First-principles data

| Crystal | Space group | System | Method | Remark | Result |
|---|---|---|---|---|---|
| CH3OH(ads) → CH3(ads) + OH(ads) on Cp-precovered Ir(111) (1.9 (Cp) per nm²) | - | surface cell area 1.61 nm² | optB88-vdW//rev-vdW-DF2 | the same calculation in rev-vdW-DF2 missed its lab check on clean surfaces' barriers; the layer has a lower arrangement that the search missed | activation energy (E_a) relative to the adsorbed reactant state 1.86 eV; E_a,rev (from separately adsorbed products) 2.05 eV; transition-state energy relative to the gas-phase reactant 1.23 eV |
| aluminum replacing zirconium paired with a vacancy of oxygen at the 180-degree domain wall on (010) in polar orthorhombic (Pca21) ZrO2 | - | for a complex in the +1 charge state at (0, 0, 0) and (-0.25, -0.25, -0.25) of the nonpolar parent cell, 3-fold oxygen site, one complex per 54 Å² of Pbca-like wall, tetragonal distortion inverted, polar layers in registry | r2SCAN+rVV10 | not checked against measurements; the defect partly reverses its neighbours; the defect changes its form as the wall passes; a layer can be half reversed, so the wall's places are only nominal; a lower form, in which an atom hops or much of the host moves, isn't counted; uncorrected for its images' field, which can attract the wall | E_b to the domain wall (positive if attractive) -0.083 eV |
| aluminium | Fm-3m, cubic | Ar_i diffusion, in its equilibrium configuration Ar kicks out a host Al atom and occupies its site | RPBE on rescaled r2SCAN geometries | not checked against measurements; the small cell strains the interstitial, raising its energy; the small cell strains the saddle, raising its energy; reaching this path from the most stable site may cost more | activation barrier for 3D migration neglecting zero-point vibrational energy 0.75 eV; 3D diffusion barrier with r2SCAN zero-point correction 0.74 eV |
| amorphous gallium zinc oxide with an atomic Ga:Zn ratio of 1:5 | - | Zn atom (bonded to 4 O; 3.79 Å from the defect) at interstitial H (charge -1; as H on metal; nearest metals Zn at 1.6 Å, Ga at 2.6 Å, Zn at 2.7 Å, Zn at 3.0 Å and Ga at 3.0 Å) | r2SCAN | not checked against measurements; a learned potential made the glass; usually not the lowest form at this charge; includes a lasting rearrangement of the glass; without the cell's charged background, about 0.2 eV higher per unit of positive charge; with the core hole its sign may differ | initial-state Zn 1s core-level binding energy shift relative to the Zn average in the defect-free film -0.27 eV; change in the atom's initial-state Zn 1s binding energy on introducing the defect 0.09 eV |
| wet-etch step in which HF in water breaks the Si-Ge bond of the SiGe cluster model SiH2(GeH3)-GeH3 | - | 4 added explicit waters, c(etchant) = 1 mol/L, along the associative path | PBE0-D3(BJ)/SMD//B3LYP-D4 | this method missed its lab check | reactant-complex free energy at 25 °C, referenced to the free reactants 25.9 kJ/mol; Gibbs free energy of the first transition state (Si-F bond formation and 2 H transfers) relative to the separated reactants at 25 °C 73.0 kJ/mol; free-energy difference at 25 °C (first intermediate, an adduct, minus separated reactants) 69.2 kJ/mol; free energy of the product complex with respect to the isolated reactants at 25 °C -15.0 kJ/mol |
| amorphous indium zinc oxide with an atomic In:Zn ratio of 1:1 | - | O atom (bonded to 2 In and 2 Zn; 2.76 Å from the defect) at interstitial H (charge -1; as a hydroxyl; nearest metals Zn at 2.5 Å, Zn at 2.7 Å, In at 2.8 Å, In at 2.8 Å and In at 3.0 Å) | r2SCAN | not checked against measurements; a learned potential made the glass; it may ionize in a larger cell; metals trap two of the electrons, and in HSE06 such forms are almost never as stable as charge +1; without the cell's charged background, about 0.2 eV higher per unit of positive charge; with the core hole its sign may differ | initial-state O 1s core-level binding energy shift relative to the O average in the defect-free film 0.14 eV; change in the atom's initial-state O 1s binding energy on introducing the defect -0.12 eV |
| dimerized (100) surface of Si0.5Ge0.5 with (2×1) periodicity and one hydrogen atom adsorbed on each dimer atom | - | C atom (in C9H17N2Zr; bonded to 3 H and N; one of 4 alike) of the adsorbed product of the step Si-H* + ZrCp(NMe2)3 → Si-Zr(C5H5)(NMe2)2* + HNMe2, at a coverage of 0.82/nm² | HSE06 ΔSCF on r2SCAN+rVV10 geometries | its lab check passed, but had no case like this; one random arrangement of the alloy; the product may have lower forms | binding energy E_b of the carbon 1s level with respect to the vacuum level of the surface without adsorbates (calibrated to one measured line) 290.45 eV |
| iron disilicide | P4/mmm, tetragonal | silicon atoms randomly occupying iron lattice sites, defect concentration 19% on the Fe sublattice, 6.2 per 100 sites overall, FM starting configuration | r2SCAN on PBEsol geometries | some moments ended antiparallel, which may not be the lowest order; a cell changed shape, which a film might not allow; this functional tends to overestimate metals' moments | mean absolute value of the on-site magnetic moments m_i 0.14 μ_B; maximum absolute atomic magnetic moment 1.03 μ_B |
| the third intermediate in the aqueous cleavage of the Si-N bond of Si(NH2)2(OH)-NH2 (a cluster model of silicon nitride) by H3PO4 with H3O⁺ | - | 3 further explicit waters, etchant at 1 mol/L, its parts already together, associative path; at this point: adduct | ωB97M-V/SMD//B3LYP-D4 | - | Si-N Wiberg bond order (bond to the leaving group) 0.47; IAO charge on the central Si atom 1.77 e; q_IAO(leaving N) -0.76 e |
| nitrogen-doped polar orthorhombic ZrO2 (space group Pca2_1), N on 3.12% of anion sites, compensating V_O on 1.56% of O sites | - | biaxially strained (-2%) (111) film, Zr32O61N2 cell, single-domain reversal with O anions crossing the cation planes, through the Pbcm structure | r2SCAN | not checked against measurements | ferroelectric switching energy barrier 145.5 meV per formula unit; total energy change on polarization reversal with the dopant configuration frozen 19.0 meV per formula unit; ferroelectric polarization P_s along c, half of the total reversal 2P_s 67.8 μC cm⁻² |
| non-crystalline SiOCN with 11 atom % H (represented by Si40O40N18C10H14) | - | reaction Si-O + HBr → Si-Br + H-O of one molecule with one Si-O bond, one representative site, d(Si–O) = 1.62 Å, ∠Si–O–Si = 120°, attacked Si bound to 3 O + 1 N, leaving O to 2 Si | r2SCAN on r2SCAN+rVV10 geometries | barely checked against measurements; the glass is a bond-switching model; probably about 0.2 eV too low, to judge by coupled cluster on molecules; the highest of 2 saddles; the attacked bond doesn't fully break; the search may have missed a lower form | saddle-point energy (isolated molecule + pristine glass taken as zero) 2.82 eV; activation energy E_a from the lowest-energy pre-reaction state at the bond 2.96 eV |
| an intermediate of the gas-phase ligand exchange TaHBr4 + BH3 → TaH2Br3 + BH2Br | - | singlet, with both the old and the new bonds | PW6B95-D3(BJ)//ωB97X-D3(BJ) | not checked against measurements | relative enthalpy ΔH at 298 K (isolated reactants taken as zero) -85.0 kJ/mol |
| interstitial Ni atom in amorphous hydrogenated silicon carbonitride, a-SiCN:H, containing 21 at.% H | - | total charge -1, E_F halfway between the band edges, sample mean over cells with the metal at each cell's lowest-energy site | HSE06 on r2SCAN geometries | not checked against measurements; the glass is a bond-switching model; the guest binds to a flaw of the glass in some cells; the glass settled further in some cells | solution energy relative to a free Ni atom -2.74 eV |
| polar orthorhombic (Pca21) ZrO2 with Zn on 3.12% of the cation sites and W on 3.12% of the cation sites | - | stress-free, one quasi-random Zr30ZnWO64 cell, uniform polarization reversal with the polar and spacer layers swapping roles | r2SCAN | the same calculation in r2SCAN+rVV10 missed its lab check; another path to the same state is lower; real films switch at far lower fields | E_c,int from the path's maximum slope, forward direction 9.1 MV/cm; theoretical intrinsic coercivity from the steepest slope of the polarization-reversal path, backward 8.7 MV/cm |
| clean (010) face of orthorhombic NiSi (Pnma, shortest axis b) | - | C atom (in C2H6N; bonded to 3 H and N; one of 2 alike) of reacted Sn(NMe2)4 (split into C6H18N3Sn (on Ni and Si) and C2H6N (on Si)), at a coverage of 0.44/nm² | r2SCAN+rVV10 | the thin slab distorts; the surface is metastable, as it has a lower form; other products may be lower | shortest C–H bond 1.09 Å; max. C-H bond distance 1.10 Å; bonded C–N distance 1.47 Å; z coordinate relative to the highest non-hydrogen atom of the slab without adsorbate 2.8 Å |
| titanium mononitride | Fm-3m, cubic | free-standing [111] nanowire (d = 0.63 nm), 24-atom Ti12N12 repeat unit, axial transport at 300 K | r2SCAN | not checked against measurements; magnetic here, unlike the bulk, perhaps spuriously; another spin state competes | G_ball (ΔE_F = -0.2 eV) 1.24 G₀; G_ball (ΔE_F = -0.1 eV) 1.23 G₀; G_ball (ΔE_F = +0.1 eV) 2.06 G₀; G_ball (ΔE_F = +0.2 eV) 2.16 G₀ |
| bare θ-TaN(0001), ending in Ta | - | ordered monolayer of the amine C8H19N (R-NH2 → RNH2*, R = octyl), areal density 3.84 nm⁻², 2-molecule supercell | optB88-vdW on rev-vdW-DF2 geometries | not checked against measurements; the uncoated surface has a lower, rebuilt form | SAM formation energy per molecule vs the unfunctionalized surface and gas-phase precursor (negative if exothermic) -2.01 eV |
| gas-phase dissociative ionization e⁻ + CoH(iPr-amd) → CoH + iPr-amd⁺ (rearranged) + 2 e⁻ | - | iPr-amd: N,N'-diisopropylacetamidinato | ωB97M-V//ωB97X-D3(BJ) | not checked against measurements | reaction threshold energy from thermochemistry at 0 K 9.04 eV |
| rutile stannic oxide | P42/mnm, tetragonal | H-In pair (H_i–In_Sn), charge +1, spin 1/2, about C1 symmetry, nucleus: In with 6 O at 2.06 to 2.31 Å, part of the defect, 2.3 Å from the atom with the most spin | r2SCAN on HSE06 geometries | the isotropic part lacks core polarization | ¹¹⁵In isotropic hyperfine constant -53.2 MHz; b(¹¹⁵In) (A∥ = a + 2b) -1.77 MHz |
| antipolar orthorhombic (Pbca) HfO2 with Gd on 6.25% of the cation sites and compensating vacancies on 1.56% of the O sites | - | clamped to the polar phase's (111) plane at 0% biaxial strain, in its own lowest orientation, one quasi-random Hf30Gd2O63 cell | PBEsol | not checked against measurements; 4f levels left out | theoretical band gap E_g (counting any defect levels) 3.97 eV |
| hydroxylated monoclinic ZrO2(-111), with 4.5 bridging OH per nm² | - | O atom (bonded to P, and to Zr of the surface) of intact adsorbed BuPO3H2, coverage 0.75 per nm² | r2SCAN ΔSCF on r2SCAN+rVV10 geometries | not checked against measurements; at best metastable, as a reacted form is lower | core-level O 1s binding-energy shift (relative to O bonded to P in gaseous BuPO3H2) -0.74 eV; initial-state part of the O 1s shift (relative to O bonded to P in gaseous BuPO3H2) 0.73 eV; final-state (screening) part of the O 1s shift (relative to O bonded to P in gaseous BuPO3H2) -1.47 eV |
| reaction Ni(tmeda)Cl2* → Ni(tmeda)Cl* + Cl* on Al-terminated Ni2Al3(10-11) | - | tmeda: tetramethylethylenediamine | optB88-vdW//rev-vdW-DF2 | the same calculation in rev-vdW-DF2 missed its lab check; it probably has a faster way to split | activation energy (E_a) relative to the adsorbed reactant state 0.01 eV; transition-state energy relative to the gas-phase reactant -5.02 eV |
| diamond cubic Si | Fd-3m | As on Si's site next to Zn on Si's site, net spin 1 μB at charge 0 and 0 μB at charge -1 | HISS | such barriers missed their lab check, and real ones can be far lower | nonradiative electron capture barrier in the Marcus approximation, charge state 0 before capture 0.80 eV; nonradiative hole capture barrier in the Marcus approximation, charge state -1 before capture 0.11 eV |
| amorphous In-Ga-Zn oxide (In:Ga:Zn = 3:2:1) | - | O atom (of a hydroxyl; neighbours Ga at 1.90 Å (which has 4 O), Zn at 2.00 Å (5 O); H at 1.000 Å; 1.0 Å from the defect) at interstitial H (charge +1; as a hydroxyl; nearest metals Ga at 2.2 Å, Ga at 2.4 Å, Zn at 2.5 Å, In at 3.0 Å and In at 3.0 Å), 1 eV broadening, energy scale calibrated to ZnO's measured peak | r2SCAN with a full core hole | such values missed their lab check; a learned potential made the glass | oxygen K-edge photoabsorption onset (defined by σ reaching 0.25 Mb) 533.67 eV; absorption-weighted mean photon energy ⟨E⟩ at the O K edge from 528 to 548 eV 539.63 eV; energy of the sole O K-edge XANES peak 539.0 eV |
| non-crystalline In–Ga–Zn oxide with [In]:[Ga]:[Zn] = 1:2:1 | - | O atom (bonded to 1 In, 1 Ga and 1 Zn; 3.20 Å from the defect) at an O vacancy holding one H (charge +1; as H on metal; the missing O was bonded to 1 In and 2 Ga; nearest metals Ga at 1.9 Å, In at 2.1 Å, Ga at 2.4 Å, Zn at 2.8 Å and In at 3.6 Å) | LAK on r2SCAN geometries | such values missed their lab check; a learned potential made the glass | ¹⁷O NMR quadrupolar coupling parameter C_Q 6.13 MHz |
| Sn_5 on clean Ge(100)-p(2×2) with buckled dimers | - | most favorable adsorption geometry found, cluster unreacted with the surface | PBEsol | the same calculation in r2SCAN+rVV10 missed its lab check; the flat form isn't level | per-atom dissociation energy of the supported cluster into isolated adatoms 0.36 eV; ΔE for detaching one adatom to infinite separation on the surface 0.23 eV; splitting energy into 3-atom + 2-atom adsorbed clusters -0.07 eV |
| Al2O3 on (0001) GaN | - | N atom (bonded to 4 Ga at 1.90 to 2.00 Å; 2.5 Å from the defect's centre; 1.6 Å into the GaN from the interface at the Ga face (0001) of GaN) at interstitial H (charge -1; 0.1 Å into the amorphous Al2O3 from the interface at the Ga face (0001) of GaN) in a stack | HSE06 ΔSCF | atoms' shifts narrowly missed their lab check; one small model of the interface; the glass has partly ordered | N 1s binding energy shift with respect to the same atom without the defect -0.98 eV |
| Zn2SnO4 (P4122) doped to 1.5×10²¹ cm⁻³ with W on the Sn sublattice (12.5% of sites) | - | periodic dopants in charge state q = 0, undoped lattice parameters from r2SCAN | r2SCAN | not checked against measurements; dopant states pin the Fermi level, so the carrier count is an estimate | change in Fermi level penetration into the conduction band caused by the spin–orbit interaction (undoped host, rigid-band model, matched electron concentration) 0.000 eV |
| amorphous indium zinc oxide with an atomic In:Zn ratio of 1:2 | - | Zn atom (bonded to 4 O at 1.91 to 2.00 Å), non-defective cell, melt-quench realization 7 | HSE06 on r2SCAN geometries | such values missed their lab check; a learned potential made the glass | ⁶⁷Zn C_Q 21.2 MHz |
| isolated Al adatom on Mo(110) under 3% biaxial compressive strain | - | - | PBEsol | the same calculation in r2SCAN+rVV10 missed its lab check on metal adatoms | adsorption energy referenced to the isolated gas-phase atom (negative if bound) -4.155 eV |
| amorphous In-Ga-Zn oxide (In:Ga:Zn = 1:4:1) | - | Ga atom (bonded to 4 O; 3.33 Å from the defect) at an O vacancy holding two H (charge +2; as one H on metal and a hydroxyl; the missing O was bonded to 1 In, 1 Ga and 2 Zn; nearest metals Zn at 1.9 Å, Zn at 2.0 Å, Ga at 2.2 Å, In at 2.4 Å and Ga at 3.5 Å) | r2SCAN | not checked against measurements; a learned potential made the glass; the structure isn't a minimum in HSE06; without the cell's charged background, about 0.2 eV higher per unit of positive charge; with the core hole its sign may differ | initial-state Ga 1s core-level binding energy shift relative to the Ga average in the defect-free film -0.02 eV; change in the atom's initial-state Ga 1s binding energy on introducing the defect -0.09 eV |
| gas-phase abstraction from Al(C2H5)3 by atomic oxygen to form Al(C2H4)(C2H5)2 and OH | - | - | transition-state theory with Eckart tunneling on ωB97M-V//ωB97X-D3(BJ) | in ωB97M-V at 300 °C it's limited by collisions, so only an upper bound; overstated, as the saddle lies below the reactants; the pair may be trapped as a complex | log10 per-collision reaction probability (HPL, 100 °C) 0.0; log10 per-collision reaction probability (HPL, 200 °C) 0.0; log10 per-collision reaction probability (HPL, 300 °C) 0.0; log10 per-collision reaction probability (HPL, 400 °C) 0.0 |